Simulation summary

NbCo2Cu (P4/mmm); OFR2; DOS near E$_{F}$ (about ±0.2 eV) 0.212 states/eV per atom; mean carrier speed at the Fermi energy 3.997 10⁵ m/s
Ti$_{2}$InZn (P4/mmm, #123); LAK; cell volume per atom 18.0 A^3/atom